DFT results

Task: estimate the PBEsol result for Ag2CuSn [Pmm2, no. 25] (under uniaxial strain of -1% in the [010] direction).
Answer: electronic DOS in a window of about ±0.2 eV centered on the Fermi energy 0.260 states/eV per atom, energy difference ΔE with respect to the unstrained lattice 0.507 meV atom⁻¹ and tension-positive uniaxial stress -1.022 GPa

Q: What does vdW-DF-cx give for CaCl2-type calcium bromide?
A: The lowest zone-center optical phonon frequency (negative if imaginary) is 42.75 cm⁻¹.

Task: estimate the rev-vdW-DF2 result for PbRuN2 [R3m, no. 160].
Answer: ΔE_f 0.53 eV/atom

Q: What does PBE+D3(BJ) give for NaAuTe [P63/mmc] (+1% uniaxial strain along [0001]) (remark: without LO-TO splitting)?
A: The highest phonon wavenumber at q = 0 (without LO–TO splitting) is 154 cm⁻¹.

Q: What does r2SCAN give for Nb4AlN5 [C2/m, no. 12] (-2% (100) biaxial strain)?
A: The electronic DOS in a window of about ±0.2 eV centered on the Fermi energy is 0.327 states/eV per atom and the mean in-plane stress (negative in compression) is -5.171 GPa.

Task: estimate the PBE+D3 result for zincblende aluminum antimonide (under uniaxial strain of -1% in the [111] direction) (remark: doubtful: the k-points may have missed a band edge, or a crossing of bands).
Answer: electron effective mass m* 0.17 m_0
Experimentally, unstrained AlSb (F-43m) has an electron mass of 0.3 m_e (mean value).

Q: What does PBE give for HfZrN2 [P4/nmm, no. 129] (-1% (001) biaxial strain)?
A: The cell volume per atom is 11.7 Å^3/atom.

Q: What does r2SCAN give for Co2PtAl4 [Cm, no. 8] (same cell size and shape as Co2NiAl4)?
A: The electronic DOS in a window of about ±0.2 eV centered on the Fermi energy is 0.344 states/eV per atom, the spin polarisation in the vicinity of the Fermi level is -24.09 % and the largest local spin magnetic moment μ_spin is 0.929 μ_B.

Task: estimate the MACE-MPA-0+D3(BJ) (machine-learned potential) result for Ag4ClI3 [P3m1].
Answer: cell volume per atom 29.6 Å^3/atom

Q: What does LAK give for Ba2BiTaO6 [Pmm2] (on the lattice of Pb2BiTaO6)?
A: The electron effective mass m* is 0.93 m_0.

Q: What does PBE give for magnesium metastannate [R32, no. 155] (remark: doubtful: it includes the strain energy of another functional's geometry)?
A: The ΔE_f is -2.00 eV/atom.

Q: What does PET-MAD-S 1.6 (machine-learned potential) give for Mg6PAs3 [R-3m]?
A: The cell volume per atom is 22.9 Å^3/atom.

Q: What does PBEsol give for Ti3Nb2Al3 [P63/mcm] (+1.5% biaxial strain in the (10-10) plane, other dimensions held)?
A: The electronic DOS in a window of about ±0.4 eV centered on the Fermi energy is 0.905 states/eV per atom, the energy difference ΔE with respect to the unstrained lattice is 5.176 meV atom⁻¹ and the mean in-plane stress (negative in compression) is 3.745 GPa.

Task: estimate the PBE result for Pt7NiGe4Si4 [Pm, no. 6] (+0.5% (001) biaxial strain).
Answer: electronic DOS in a window of about ±0.4 eV centered on the Fermi energy 0.289 states/eV per atom, energy difference ΔE with respect to the unstrained lattice 0.478 meV atom⁻¹ and mean in-plane stress (negative in compression) 1.061 GPa

Q: What does PBEsol give for SnZnSeTe [Pm, no. 6]?
A: The calculated bandgap is 0.00 eV.

Q: What does r2SCAN give for Zn2SSe [P-4m2, no. 115] (+2.25% (001) biaxial strain)?
A: The a-axis lattice constant is 3.992 Å, the c lattice constant is 5.383 Å, the mass per unit volume is 4.680 g/cm^3, the mean nearest-neighbor separation is 2.388 Å, the min. Se–1NN distance is 2.447 Å and the longest Se bond length in the first coordination shell is 2.447 Å.